Simulation summary

With r2SCAN meta-GGA, we obtain for In2O3 (Ia-3) (bixbyite-type structure, in tension along [111], other stresses relaxed) a deformation energy ΔE at 1% strain in tension of 0.7 meV atom⁻¹, a deformation energy ΔE at 2.5% strain in tension of 4.3 meV atom⁻¹, a deformation energy ΔE at 5% strain in tension of 16.5 meV atom⁻¹, a deformation energy ΔE at 7.5% strain in tension of 35.6 meV atom⁻¹, a deformation energy ΔE at 10% strain in tension of 60.0 meV atom⁻¹ and a deformation energy ΔE at 12.5% strain in tension of 87.7 meV atom⁻¹.